Computed values

With DFT-HSE06, we obtain for S-decorated O vacancy near the interface of amorphous Al₂O₃ on amorphous InGaZn₄O₇ (z = 0.1 Å into amorphous Al₂O₃, with z = 0 at interface 1) (remark: one site in one model; the defect moves or rebonds away from this site; its depth differs with its charge) a total spin magnetization in charge state +2 of 0.00 μB, a nearest-neighbor distance of the S atom, to O, charge state +2 of 1.649 Å and a net atomic charge on the S atom from IAO population analysis, charge state +2 of -0.05 e.

Calculations on oxygen vacancy near the a-Al₂O₃/a-In₃GaZn₂O₈ interface (distance to interface 1 = 3.3 Å, in a-Al₂O₃, Al coordination number 4) with DFT-HSE06 (remark: one site in one model) yield a total spin magnetization in charge state 0 of 0.00 μB and a R_min(Al-Al) across the vacancy (charge 0) of 2.69 Å.

Calculations on interstitial H near the a-SiO₂/a-InGaZnO₄ interface in structure model 2 (d = 5.1 Å from interface 2 into a-InGaZnO₄, bonding: 1 O (q = +1), 1 Ga (q = -1)) with DFT-HSE06 (remark: one site in one model) yield a total spin magnetization in charge state -1 of 0.00 μB, a nearest-neighbor distance of the H atom, to Ga, charge state -1 of 1.597 Å and a net atomic charge on the H atom from IAO population analysis, charge state -1 of -0.19 e.

Calculations on an N dangling bond bonded to two Si, close to the interface of Si₄O₅N₂ on (001) Si (z = 3.7 Å into amorphous Si₄O₅N₂, with z = 0 at interface 2) with DFT-HSE06 (remark: one site in one model) yield a total spin magnetization in charge state 0 of 1 μB, a nearest-neighbor distance of the N atom, to Si, charge state 0 of 1.727 Å, a net atomic charge on the N atom from IAO population analysis, charge state 0 of -0.78 e and a Hirshfeld spin on the main spin-bearing atom, N, q = 0 of 0.75 μB.

With DFT-HSE06, we obtain for H_i near the a-HfO₂/a-InGaZnO₄ interface (1.0 Å deep in the amorphous InGaZnO₄ measured from interface #2, number of bonds: 1 to O for charge +1 e, 1 to Hf and 2 to Zn for charge -1 e) (remark: one site in one model) a total spin magnetization in charge state -1 of 0.00 μB, a nearest-neighbor distance of the H atom, to Zn, charge state -1 of 1.72 Å and a net atomic charge on the H atom from IAO population analysis, charge state -1 of -0.56 e.

Calculations on an As dangling bond (backed by one Al, one Ga and one In) with S in place of the As near the interface of Al2O3 on As-terminated In0.5Ga0.5As(001) (interface 2: In₀.₅Ga₀.₅As(001)/Al₂O₃, lower In₀.₅Ga₀.₅As face, As termination, 0.8 Å into In₀.₅Ga₀.₅As) with DFT-HSE06 (remark: one site in one model) yield a total spin magnetization in charge state 0 of 0.00 μB, a nearest-neighbor distance of the S atom, to Ga, charge state 0 of 2.378 Å and a net atomic charge on the S atom from IAO population analysis, charge state 0 of -0.38 e.

With DFT-HSE06, we obtain for an O vacancy with added Cl near the interface of amorphous HfO2 on amorphous In2O3 (2.4 Å into the amorphous In2O3 from interface 1) (remark: one site in one model) a total spin magnetization in charge state +1 of 0.00 μB, a nearest-neighbor distance of the Cl atom, to In, charge state +1 of 2.476 Å and a net atomic charge on the Cl atom from IAO population analysis, charge state +1 of -0.08 e.

Calculations on fluorine adatom on a single layer of GaTe in vacuum, with no substrate with DFT-HSE06 (remark: the same atoms are lower as another defect; such sites, shapes and spins missed their lab check) yield a total spin magnetisation (q = +1) of 0.0 μB, a nearest-neighbor distance of the F atom (to Ga) in the +1 charge state of 1.76 Å, a vertical height of F above the outermost atomic layer of the monolayer, charge state +1 of 1.95 Å, an atomic charge of F by Bader partitioning, total charge +1 of -0.74 e, a total spin magnetisation (q = 0) of 1 μB and a nearest-neighbor distance of the F atom (to Ga) in the 0 charge state of 1.78 Å.

With HSE06-D3(BJ) on r2SCAN+rVV10 geometries, we obtain for one Ar atom on free-standing monolayer h-BN with a single B vacancy (at the transition state for passing through) a net spin magnetic moment μ_s of 1 μB, a size of the largest atomic moment that opposes the main one (in its PAW sphere) of 0.60 μB, a size of the largest atomic moment (in its PAW sphere) of 0.62 μB and a theoretical E_gap(Γ) for a sheet supercell of 71 atoms of 3.68 eV.

Calculations on an extra Al atom in silicon-rich hydrogenated amorphous silicon nitride (SiN:H) with 13% H (charge +1, mean over cells) with DFT-r2SCAN (remark: the glass is a bond-switching model) yield a net spin moment at the start of migration of 0 μB, a d_NN(Al) in the initial state of migration of 1.57 Å and an E_strain of the glass (initial state of migration) of 5.83 eV.

With DFT-HSE06, we obtain for a Si dangling bond (backed by two Si and one O) near the interface of HfO2/SiO2 on Si(001) (0.6 Å into the Si from interface 1, the upper (001) face of Si against SiO2) (remark: one site in one model) a total spin magnetization in charge state +1 of 0.00 μB, a nearest-neighbor distance of the Si atom, to O, charge state +1 of 1.606 Å and a net atomic charge on the Si atom from IAO population analysis, charge state +1 of 0.85 e.

With DFT-HSE06, we obtain for a regular Si-Si bond + H near the SiO₂/Si(001) interface (model 2) (1.9 angstroms inside the silicon from interface 1) (remark: one site in one model) a total spin magnetization in charge state +1 of 0.00 μB, a nearest-neighbor distance of the H atom, to Si, charge state +1 of 1.63 Å and a net atomic charge on the H atom from IAO population analysis, charge state +1 of -0.19 e.

With DFT-HSE06, we obtain for V_O near an interface of Hf₀.₅Zr₀.₅O₂/SiO₂/Si(001) (4.7 Å into the amorphous Hf0.5Zr0.5O2 from interface 3, the second interface of SiO2 with Hf0.5Zr0.5O2, at a site bonded to 2 Hf + 1 Zr) (remark: one site in one model) a total spin magnetization in charge state +1 of 1 μB, a shortest interatomic distance across the vacant site, Zr-Hf, for charge state q = +1 of 3.77 Å and a Hirshfeld spin on the main spin-bearing atom, Zr, q = +1 of 0.71 μB.

Calculations on a Si dangling bond (backed by two Ge and one Si) with P in place of the Si near the interface of HfO2/SiO2 on Si0.75Ge0.25(001) strained to Si (0.6 Å inside Si₀.₇₅Ge₀.₂₅ from its lower (001) interface with SiO₂ (interface 4)) with DFT-HSE06 (remark: one site in one model) yield a total spin magnetization in charge state 0 of 0.00 μB, a nearest-neighbor distance of the P atom, to Si, charge state 0 of 2.327 Å and a net atomic charge on the P atom from IAO population analysis, charge state 0 of -0.24 e.

With DFT-HSE06, we obtain for oxygen vacancy near the a-Al₂O₃/a-InGa₃Zn₂O₈ interface (d = 1.6 Å from interface 2 into a-InGa₃Zn₂O₈, first shell 1 Ga / 2 Zn) (remark: one site in one model) a total spin magnetization in charge state 0 of 0.00 μB and a R_min(Zn-Zn) across the vacancy (charge 0) of 2.48 Å.

Calculations on Be substitutional at the Sn site of freestanding single-layer 1T-SnS₂ with DFT-HSE06 (remark: such sites, shapes and spins missed their lab check) yield a total spin magnetisation (q = -2) of 0.0 μB, a nearest-neighbor distance of the Be atom (to S) in the -2 charge state of 2.06 Å and an atomic charge of Be by Bader partitioning, total charge -2 of 1.67 e.

Calculations on the Cr adatom defect in free-standing monolayer MoSe₂ (2H phase) with DFT-HSE06 (remark: such sites, shapes and spins missed their lab check) yield a total spin magnetisation (q = +1) of 5 μB, a nearest-neighbor distance of the Cr atom (to Se) in the +1 charge state of 2.58 Å, a vertical height of Cr above the outermost atomic layer of the monolayer, charge state +1 of 1.69 Å, an atomic charge of Cr by Bader partitioning, total charge +1 of 0.82 e, a total spin magnetisation (q = 0) of 6 μB and a nearest-neighbor distance of the Cr atom (to Se) in the 0 charge state of 2.64 Å.

With DFT-HSE06, we obtain for Ta atom occupying the B lattice site of a freestanding h-BN single layer (remark: such sites, shapes and spins missed their lab check) a total spin magnetisation (q = +2) of 0.0 μB, a nearest-neighbor distance of the Ta atom (to N) in the +2 charge state of 1.85 Å, an atomic charge of Ta by Bader partitioning, total charge +2 of 2.44 e, a total spin magnetisation (q = +1) of 1 μB, a nearest-neighbor distance of the Ta atom (to N) in the +1 charge state of 1.87 Å and an atomic charge of Ta by Bader partitioning, total charge +1 of 2.08 e.

Calculations on Janus 2H WSSe monolayer (no substrate) with substitutional P_Se with DFT-HSE06 (remark: such sites, shapes and spins missed their lab check) yield a total spin magnetisation (q = -1) of 0.0 μB, a nearest-neighbor distance of the P atom (to W) in the -1 charge state of 2.44 Å and an atomic charge of P by Bader partitioning, total charge -1 of -0.62 e.

With DFT-HSE06, we obtain for a near-interface carbon interstitial in SiO₂/4H-SiC(11-20) (6.4 Å into the 4H-SiC from interface 1, bonded to 1 C + 2 Si at charge +2, bonded to 1 C + 3 Si at charge -2) (remark: one site in one model) a total spin magnetization in charge state -1 of 1 μB, a shortest bond distance from the C atom, to a neighboring C, charge state -1 of 1.412 Å, a net atomic charge on the C atom from IAO population analysis, charge state -1 of -0.70 e and a Hirshfeld spin on the main spin-bearing atom, C, q = -1 of 0.36 μB.

With DFT-HSE06, we obtain for N-decorated O vacancy near the interface of amorphous Al₂O₃ on amorphous InGaZnO₄ (z = 6.4 Å into amorphous InGaZnO₄, with z = 0 at interface 1) (remark: one site in one model) a total spin magnetization in charge state +3 of 2 μB, a nearest-neighbor distance of the N atom, to O, charge state +3 of 1.225 Å, a net atomic charge on the N atom from IAO population analysis, charge state +3 of -0.26 e and a Hirshfeld spin on the main spin-bearing atom, N, q = +3 of 1.01 μB.

With DFT-HSE06, we obtain for an adatom of H on free-standing monolayer WS2 (2H) under 2% biaxial tension (remark: such sites, shapes and spins missed their lab check) a total spin magnetisation (q = +1) of 0.0 μB, a nearest-neighbor distance of the H atom (to S) in the +1 charge state of 1.35 Å, a vertical height of H above the outermost atomic layer of the monolayer, charge state +1 of 1.24 Å, an atomic charge of H by Bader partitioning, total charge +1 of 0.10 e, a total spin magnetisation (q = 0) of 1 μB and a nearest-neighbor distance of the H atom (to S) in the 0 charge state of 1.39 Å.

With DFT-HSE06, we obtain for N vacancy close to the Si(001)/Si₃N₄ interface (distance to interface 1 = 3.2 Å, in a-Si₃N₄, Si coordination number 3) (remark: one site in one model) a total spin magnetization in charge state 0 of 1 μB, a R_min(Si-Si) across the vacancy (charge 0) of 2.58 Å and a Hirshfeld spin on the main spin-bearing atom, Si, q = 0 of 0.57 μB.

Calculations on oxygen vacancy near the a-Al₂O₃/a-SiO₂ interface (distance to interface 2 = 4.5 Å, in a-SiO₂, Si coordination number 2) with DFT-HSE06 (remark: one site in one model) yield a total spin magnetization in charge state +2 of 0.00 μB and a R_min(Si-Si) across the vacancy (charge +2) of 4.12 Å.